Calculated properties

Task: estimate the CCSD(T) at the basis limit result for an isolated F<sub>2</sub>(HO)Si–OCH<sub>3</sub> molecule.
Answer: reaction energy with an F atom -1.644 eV